Computed values

TiNbO<sub>4</sub> (Cmmm) by DFT (PBEsol) => atomic volume 11.0 Å³ per atom
ordered Sn<sub>0.375</sub>Ge<sub>0.625</sub> (Cm) by r2SCAN meta-GGA => average bond length from Ge to its 4 closest atoms 2.577 angstrom
Sc5InN6 (C2/m), (100) surface, 4.8 Å film by DFT (PBE) (remark: doubtful: it includes the strain energy of another functional's geometry) => surface energy γ 3.07 J m-2
C15 MgZn2 (Fd-3m) by r²SCAN+rVV10 (remark: doubtful: the k-mesh, or the interpolation on it, may be too coarse) => electronic density of states near the Fermi level (within about 0.4 eV) 0.264 states/eV per atom
RhCuAl<sub>2</sub> (P4/mmm) by DFT (PBEsol) => lattice parameter a 2.959 angstrom, c-axis length 5.965 angstrom
InAl<sub>5</sub>As<sub>6</sub> (P1) by r2SCAN meta-GGA => computed largest E<sub>g</sub> near the Fermi energy 1.864 eV, computed HOMO-LUMO gap 1.864 eV
RuRhCoAl<sub>3</sub> (Amm2), neutral vacant Al site (next to 6 Al, 2 Co, 2 Rh and 4 Ru), 24-atom supercell, referenced to the pure elements by DFT (PBEsol) => defect formation enthalpy ΔH<sub>f</sub> 4.43 eV
TaPt<sub>3</sub>SSe<sub>7</sub> (P3m1), neutral vacant Pt site (site 2 of 3), 36-atom supercell, referenced to the pure elements by PET-OMAD-S (machine-learned potential) (remark: doubtful: it includes the strain energy of another functional's geometry) => defect formation enthalpy ΔH<sub>f</sub> 3.34 eV